{"formula": "potassium mercury bromide (KHgBr3)", "sg": "Pm-3m", "xc": "TPSS", "average DOS within approximately ±0.2 eV of the Fermi level [states/eV per atom]": 0.161}
{"formula": "magnesium ruthenium nickel carbide (MgRuNi2C)", "sg": "P4/mmm", "xc": "LAK", "average DOS within approximately ±0.2 eV of the Fermi level [states/eV per atom]": 0.266}
{"formula": "Ni3Pd3InSn", "sg": "Pm", "case": "+1% biaxial strain in the (010) plane", "xc": "r2SCAN", "average DOS within approximately ±0.2 eV of the Fermi level [states/eV per atom]": 0.717, "E_strain [meV per atom]": 2.236, "mean biaxial stress (tension positive) [GPa]": 2.549}
{"formula": "titanium molybdenum rhenium selenide (TiMoReSe6)", "sg": "Cm", "case": "-1.2% biaxial strain in the (010) plane", "xc": "vdW-DF3-opt1", "average DOS within approximately ±0.2 eV of the Fermi level [states/eV per atom]": 0.257}